DFT results

With RPBE, we obtain for monoclinic Mn2Fe6GeAs7(10-1) [No. 6] a H adsorption energy (RPBE) of -0.16 eV, a S adsorption energy (RPBE) of -0.96 eV and a hydrogen adsorption energy minus sulfur adsorption energy calculated with the RPBE functional of 0.80 eV.
With RPBE, we obtain for the (010) surface of Ag2HgGeTe3S [Cm] (remark: relaxed again to an a axis 9% longer than its try's) a H adsorption energy (RPBE) of 0.56 eV.
Calculations on hexagonal Nb5N6(10-12) [No. 193] with RPBE yield a H adsorption energy (RPBE) of -0.57 eV, a DFT-RPBE OH adsorption energy of -1.56 eV and a H adsorption energy minus OH adsorption energy (RPBE) of 1.00 eV.
With RPBE, we obtain for hexagonal GaP(10-10) a H adsorption energy (RPBE) of 0.39 eV.
Calculations on rhombohedral Pd2Te3(0001) [No. 167] (slab: large) with RPBE yield a H adsorption energy (RPBE) of 0.49 eV, a DFT-RPBE OOH adsorption energy of 4.27 eV and a H adsorption energy minus OOH adsorption energy (RPBE) of -3.78 eV.
With RPBE, we obtain for the (010) surface of Ni2InSb [Pmma] a H adsorption energy (RPBE) of -0.46 eV.
With RPBE, we obtain for rhombohedral ScMn6Sn7(0001) [No. 160] (slab: large) a H adsorption energy (RPBE) of -0.32 eV, a Cl adsorption energy (RPBE) of -0.58 eV and a hydrogen adsorption energy minus chlorine adsorption energy calculated with the RPBE functional of 0.26 eV.
Calculations on WC-type MoN(0001) [No. 187] (slab: large) with RPBE yield a H adsorption energy (RPBE) of -0.51 eV, a N adsorption energy (RPBE) of -0.99 eV and a hydrogen adsorption energy minus nitrogen adsorption energy calculated with the RPBE functional of 0.49 eV.
With RPBE, we obtain for trigonal NiPtSi3(0001) [No. 164] a H adsorption energy (RPBE) of -0.71 eV.
With RPBE, we obtain for rhombohedral Rh5Pd2(0001) [No. 166] a H adsorption energy (RPBE) of -0.22 eV.
With RPBE, we obtain for orthorhombic Y3Pd3Ga8(001) [No. 71] a H adsorption energy (RPBE) of -0.13 eV.
Calculations on tetragonal Mn9Cu2Al5(001) [No. 99] (slab: large) with RPBE yield a H adsorption energy (RPBE) of -0.17 eV, a N adsorption energy (RPBE) of -0.79 eV and a hydrogen adsorption energy minus nitrogen adsorption energy calculated with the RPBE functional of 0.63 eV.
Calculations on antifluorite Rh2As(110) with RPBE yield a H adsorption energy (RPBE) of -0.31 eV.
With RPBE, we obtain for monoclinic K12Zn6OTe11(010) [No. 8] (remark: relaxed again to a volume 13% larger than its try's) a H adsorption energy (RPBE) of -0.63 eV.
Calculations on the (01-18) surface of ScHf2ZrC2N2 [R-3m] with RPBE yield a H adsorption energy (RPBE) of -0.17 eV.
Calculations on the (110) surface of Rh2Pd6ZnIn7 [Fd-3m] with RPBE yield a H adsorption energy (RPBE) of -0.03 eV.
With RPBE, we obtain for monoclinic Sr3Ni4(001) [No. 12] a H adsorption energy (RPBE) of -0.64 eV, a DFT-RPBE CO adsorption energy of -0.87 eV and a H adsorption energy minus CO adsorption energy (RPBE) of 0.22 eV.
Calculations on hexagonal TiCoGe(11-21) [No. 189] (slab: large) with RPBE yield a H adsorption energy (RPBE) of -0.76 eV.
Calculations on tetragonal Zr2SbO3(001) [No. 129] (slab: large) with RPBE yield a H adsorption energy (RPBE) of 0.16 eV.
Calculations on triclinic Pt10As3Te17(001) [No. 2] with RPBE yield a H adsorption energy (RPBE) of -0.09 eV.
With RPBE, we obtain for orthorhombic Pd4InAl [No. 26] a H adsorption energy (RPBE) of -0.14 eV.
Calculations on rhombohedral MgSc6N7(3-2-12) [No. 148] (slab: large) with RPBE yield a H adsorption energy (RPBE) of -1.54 eV, a Cl adsorption energy (RPBE) of -0.13 eV and a hydrogen adsorption energy minus chlorine adsorption energy calculated with the RPBE functional of -1.40 eV.
Calculations on orthorhombic Mn5Co2N(010) [No. 65] (slab: large) with RPBE yield a H adsorption energy (RPBE) of -0.06 eV, a N adsorption energy (RPBE) of -0.58 eV and a hydrogen adsorption energy minus nitrogen adsorption energy calculated with the RPBE functional of 0.52 eV.
With RPBE, we obtain for cubic MnCu4Sn(111) [No. 216] (slab: large) a H adsorption energy (RPBE) of -0.58 eV, a DFT-RPBE CH3 adsorption energy of 0.63 eV and a H adsorption energy minus CH3 adsorption energy (RPBE) of -1.21 eV.
Calculations on tetragonal NiGaSi(101) [No. 127] with RPBE yield a H adsorption energy (RPBE) of 0.04 eV.
Calculations on monoclinic LiRh4In5(010) [No. 12] with RPBE yield a H adsorption energy (RPBE) of -0.22 eV.
Calculations on the (100) surface of K2MgSnO4 [I-4] with RPBE (remark: relaxed again to a volume 9% larger than its try's) yield a H adsorption energy (RPBE) of 0.23 eV.
Calculations on hexagonal ZrIr3B4(20-21) [No. 176] (slab: large) with RPBE yield a H adsorption energy (RPBE) of -0.36 eV, a S adsorption energy (RPBE) of -1.72 eV and a hydrogen adsorption energy minus sulfur adsorption energy calculated with the RPBE functional of 1.36 eV.